Calculated properties

Calculations on Cu2YMg2Ge2 [R-3m] with DFT (PBEsol) yield an E_f of -0.42 eV/atom.

Calculations on osmium disilicide [Cmce] with optB86b-vdW (remark: doubtful: it includes the strain energy of another functional's geometry) yield an E_f of -0.40 eV/atom. Experiment gives it a formation enthalpy of -114.7 kJ/mol, or -0.3963 eV/atom.

With SCAN, we obtain for In2AlGa3Sb3As3 [P1] (remark: doubtful: it includes the strain energy of another functional's geometry) an E_f of -0.24 eV/atom.

Calculations on CoPdSb4 [P2_1/c] with DFT-LDA (remark: doubtful: it includes the strain energy of another functional's geometry) yield an E_f of -0.17 eV/atom.

Calculations on ordered Ta1.5Nb0.5Mo [P4/mmm] with r²SCAN+SOC (remark: doubtful: it includes the strain energy of another functional's geometry) yield an E_f of -0.14 eV/atom.

With BEEF-vdW, we obtain for AlGaCu [P4/nmm] (remark: doubtful: it includes the strain energy of another functional's geometry) an E_f of -0.08 eV/atom.

With PBEsol+D3, we obtain for SnAg2BaTeS2Se [P1] (remark: doubtful: it includes the strain energy of another functional's geometry) an E_f of -0.71 eV/atom.

With rVV10, we obtain for Pt3Ni3CoFe [C2/m] (remark: doubtful: it includes the strain energy of another functional's geometry) an E_f of -0.07 eV/atom.

With DFT (r2SCAN), we obtain for Ga4AlAsSb4 [R3m] an E_f of -0.26 eV/atom.

Calculations on NiCoRu2 [P-6m2] with DFT (r2SCAN) (remark: doubtful: it includes the strain energy of another functional's geometry) yield an E_f of 0.20 eV/atom.

With AM05, we obtain for ScSbO4 [P2_1/c] (remark: doubtful: it includes the strain energy of another functional's geometry) an E_f of -2.28 eV/atom.

Calculations on Nb2PdSe6 [C2/m] with rVV10 yield an E_f of -0.65 eV/atom.